According to r2SCAN+U, trigonal CoAs₂O₆ (P3̄1m) has a free path beyond which half of the heat is carried at 300 K by the Boltzmann equation in r2SCAN+U of 50.1 nm, a share of the heat-carrying phonons' scattering that is by four-phonon collisions at 300 K by the Boltzmann equation in r2SCAN+U of 4.5 % and a share of the lattice thermal conductivity in r2SCAN+U at 300 K that is left in grains of 50 nm of 49.1 %.
At the r2SCAN+rVV10 level, Ca4SiP4 (P-43n) shows a magnetic moment of 0.00 μB/atom.
At the r²SCAN level, δ-tungsten mononitride(101̄2) shows a surface energy of 1.31 J/m2.
According to r2SCAN, at 300 K with vibrations, ScTi4N5 (Immm) has a volume at 300 K with vibrations by r2SCAN of 9.91 Å³ per atom.
According to r²SCAN, Ni4AlSi3 (R3) has a formation energy of -0.49 eV/atom.
According to r²SCAN, monoclinic ferric niobate (C2/m) has a largest atomic moment of 3.81 μB, a magnetisation of 0.00 T and a lead of parallel spins over the best other order of -127 meV per magnetic atom.
At the r²SCAN level, rhombohedral PbSnTe₂ (R3̄m) shows an electron-phonon coupling λ with 0.1 holes per atom in r2SCAN of 0.85, a logarithmic mean energy of the phonons that couple with 0.1 holes per atom in r2SCAN of 7.4 meV, a superconducting temperature by anisotropic theory with 0.1 holes per atom in r2SCAN of 4.6 K and a superconducting temperature with 0.1 holes per atom in r2SCAN of 4.5 K.
According to r2SCAN+rVV10, tetragonal AgCuAl₂Te₄ (I4̄) has a shear modulus of 21 GPa and a Young's modulus of 57 GPa.
At the GGA-PBEsol level, cubic Ti₆AuIn(211) (Pm3̄) shows a surface energy of 2.15 J/m2.
According to r2SCAN+rVV10, cubic diindium trioxide has a density of 7.10 g/cm³, an energy above competing phases of -530 meV/atom and a cohesive energy of 4.68 eV/atom. Measurements on it find a density of 7.18 g/cm³ (bcc) and a cohesive energy of 4.46 eV per atom (heats of formation).
At the r2SCAN+U level, tetragonal MgFe₃Cr₈O₁₆ (P4̄m2) shows a free path beyond which half of the heat is carried at 300 K by the Boltzmann equation in r2SCAN+U of 166.5 nm and a share of the heat-carrying phonons' scattering that is by four-phonon collisions at 300 K by the Boltzmann equation in r2SCAN+U of 8.0 %.
According to AMSET without the carriers' screening of phonons (r2SCAN's bands fitted to HSE06's, with spin-orbit coupling), Zn2SbI (I-42d) has a Seebeck coefficient with 10¹⁹ electrons per cm³ at 900 K by AMSET of -207 μV/K, a rate at which polar phonons scatter electrons in the pure crystal at 900 K of 170.0 per ps, a share of polar phonons in the pure crystal's scattering of electrons at 900 K of 93 % and a conductivity with 10¹⁹ electrons per cm³ at 900 K by AMSET of 80 S/cm.
According to r²SCAN, orthorhombic CdBeS₂ (Pna2₁) has an electronic permittivity by r2SCAN of 5.31.
According to r²SCAN, hexagonal TlSc₄S₃ (P6₃/mmc) has a formation energy of -1.69 eV/atom.
According to r2SCAN+rVV10, Cd4B6O13 (I-43m) has a formation energy of -2.19 eV/atom.
According to DD-r2SCANH with spin-orbit coupling, orthorhombic barium digermanate (Cmce) has an excess of the least direct gap over the band gap by DD-r2SCANH of 0.00 eV.